Computed values

formula & space group & method & result \\
\hline
RbPrCr$_{2}$O$_{8}$ & #164 & r2SCAN & closest Cr–O contact distance 1.59 Å; closest Pr–O contact distance 2.37 Å; closest Rb–O contact distance 3.05 Å \\
Ni$_{15}$CuGe$_{4}$ & #123 & r2SCAN & closest Ni–Ge contact distance 2.47 Å; closest Ni–Cu contact distance 2.48 Å; d$_{NN}$(Ni–Ni) 2.48 Å \\
Na$_{4}$NpS$_{5}$ & #87 & r2SCAN & closest Np–S contact distance 2.51 Å; closest Na–S contact distance 2.78 Å \\
FrInBr3 & P-3 & r2SCAN+rVV10 & closest In–Br contact distance 2.60 Å; closest Fr–Br contact distance 3.54 Å \\
TlBSe$_{2}$S & #9 & r2SCAN+rVV10 & closest B–S contact distance 1.89 Å; closest B–Se contact distance 2.08 Å; closest Tl–S contact distance 3.22 Å \\
FrMo(SO$_{4}$)$_{2}$ & #147 & r2SCAN+U & closest S–O contact distance 1.45 Å; closest Mo–O contact distance 2.12 Å; closest Fr–O contact distance 3.18 Å \\
Cs3TlSe3 & C2/m & r2SCAN+rVV10 & closest Tl–Se contact distance 2.61 Å; closest Cs–Se contact distance 3.45 Å \\
PuBr$_{3}$F & #1 & r2SCAN+rVV10 & closest Pu–F contact distance 2.01 Å; closest Pu–Br contact distance 2.65 Å \\